Simulation summary

Within LDA on rescaled PBEsol geometries, the type A step (close-packed edge, {100}-type riser) between (111) terraces of Pb [Fm-3m, cubic] (no reconstruction, monolayer-high, from the (223) vicinal surface with 14.1 Å wide terraces) (remark: rough, as it depends on the slab's thickness; such dipoles came out smaller than the few measured ones) is found to have a step dipole per period along the edge (positive values lower the work function) of -0.022 D.
The [1-11] step on the (110) surface of MoSi2 (C11b structure, unreconstructed, one layer high, from the vicinal (2 1 -1) surface with terraces 5.9 Å wide, second lowest-energy edge termination in PBEsol at midway chemical potentials, whose least coordinated atom is Si with 5 neighbours, with 1 more Si atom per period than the crystal and its terraces would have) was studied in DFT (PBEsol) (remark: such dipoles came out smaller than the few measured ones), where its step dipole per period along the edge (positive values lower the work function) equals -0.598 D.
Within RPBE on rescaled PBEsol geometries, the [001] step on the (110) surface of NiAl [Pm-3m, cubic] (unreconstructed single-layer step, vicinal (320) surface, terrace width 10.1 Å, most stable edge termination in PBEsol at mid-range chemical potentials, lowest-coordinated atom 8-fold Al, excess of 0.5 Al atoms per period relative to bulk plus terraces) (remark: such dipoles came out smaller than the few measured ones) is found to have a step dipole per period along the edge (positive values lower the work function) of 0.234 D.
Within RPBE on rescaled PBEsol geometries, the [1-11] step on the (110) surface of Mo [Im-3m, cubic] (no reconstruction, monolayer-high, from the (4 3 -1) vicinal surface with 8.9 Å wide terraces) (remark: such dipoles came out smaller than the few measured ones) is found to have a step dipole per period along the edge (positive values lower the work function) of 0.156 D.
The [1-11] step on the (110) surface of Ta [Im-3m, cubic] (no reconstruction, monolayer-high, from the (3 2 -1) vicinal surface with 6.7 Å wide terraces) was studied in r²SCAN+rVV10 on rescaled PBEsol geometries (remark: run without spin, though a magnetic state lies lower; such dipoles came out smaller than the few measured ones), where its step dipole per period along the edge (positive values lower the work function) equals 0.385 D.
The [1-10] step on the (110) surface of WSi2 (C11b structure, unreconstructed, one layer high, from the vicinal (1 1 -1) surface with terraces 7.8 Å wide, third lowest-energy edge termination in PBEsol at midway chemical potentials, whose least coordinated atom is W with 5 neighbours, with 1 fewer Si atom per period than the crystal and its terraces would have) was studied in r²SCAN+rVV10 on rescaled PBEsol geometries (remark: such dipoles came out smaller than the few measured ones), where its step dipole per period along the edge (positive values lower the work function) equals 0.370 D.
The B step (close-packed, with a triangular microfacet) on the (111) surface of Al3Sc (L12 structure, unreconstructed, one layer high, from the vicinal (332) surface with terraces 13.3 Å wide, lowest-energy edge termination in PBEsol at midway chemical potentials, whose least coordinated atom is Al with 7 neighbours, with 0.33 fewer Sc atoms per period than the crystal and its terraces would have) was studied in LDA on rescaled PBEsol geometries (remark: such dipoles came out smaller than the few measured ones), where its step dipole per period along the edge (positive values lower the work function) equals 0.298 D.
Within RPBE on rescaled PBEsol geometries, the [11-2]-oriented open step edge on the (111) face of NiSi2 (fluorite structure, unreconstructed, Si-Ni-Si trilayer-terminated terraces, single-layer step, vicinal (132) surface, terrace width 7.6 Å, most stable edge termination in PBEsol at mid-range chemical potentials, lowest-coordinated atom 5-fold Si, stoichiometric) (remark: such dipoles came out smaller than the few measured ones) is found to have a step dipole per period along the edge (positive values lower the work function) of -0.270 D.
Within LDA on rescaled PBEsol geometries, the [11-2]-oriented open step edge on the (111) face of Cu [Fm-3m, cubic] (no reconstruction, monolayer-high, from the (132) vicinal surface with 5.0 Å wide terraces) (remark: such dipoles came out smaller than the few measured ones) is found to have a step dipole per period along the edge (positive values lower the work function) of 0.244 D.
Within RPBE on rescaled PBEsol geometries, the open step (edge ∥ [11-2]) on the (111) surface (N termination) of TiN [Fm-3m, cubic] (from the stepped (375) surface with 7.4 Å wide terraces, unreconstructed steps one layer high, edge termination most favoured by PBEsol at the middle of the chemical potential range, with 3-coordinate N as its most undercoordinated atom, 1 N missing per step period compared with the crystal and its terraces) (remark: such dipoles came out smaller than the few measured ones) is found to have a step dipole per period along the edge (positive values lower the work function) of 2.452 D.
The ledge along [011] on the (100) surface terminated by the Al layer of RuAl [Pm-3m, cubic] (most stable PBEsol step-edge termination at mid-range chemical potentials (least coordinated atom: Al, CN 6), stoichiometric, without reconstruction, 1 layer high, derived from the (2 -1 1) vicinal face with 4.2 Å terraces) was studied in RPBE on rescaled PBEsol geometries (remark: such dipoles came out smaller than the few measured ones), where its step dipole per period along the edge (positive values lower the work function) equals -0.632 D.
The [11-2]-oriented open step edge on the (111) face of CoSi2 (unreconstructed fluorite lattice, single-height step modelled by a stepped (153) surface, terraces 5.6 Å across capped by a whole Si-Co-Si triple layer, third most favourable edge in PBEsol with chemical potentials halfway between their limits, 4-coordinate Co as the most undercoordinated atom, 1 Si atom missing per repeat compared with the bulk and terraces) was studied in LDA on rescaled PBEsol geometries (remark: such dipoles came out smaller than the few measured ones), where its step dipole per period along the edge (positive values lower the work function) equals 0.633 D.
Within DFT (PBEsol), the [1-100]-oriented open step edge on the (0001) face of Ru [P63/mmc, hexagonal] (vicinal (1 1 -2 11), 7.4 Å terraces, step height 1 ML, no reconstruction, avg. of 2 alternating steps) (remark: such dipoles came out smaller than the few measured ones) is found to have a step dipole per period along the edge (positive values lower the work function) of 0.406 D.
Within DFT (PBEsol), the step along [010] on the (100) surface of Al [Fm-3m] (unreconstructed, one layer high, from the vicinal (501) surface with terraces 10.0 Å wide) (remark: rough, as it depends on the slab's thickness; such dipoles came out smaller than the few measured ones) is found to have a step dipole per period along the edge (positive values lower the work function) of 0.070 D.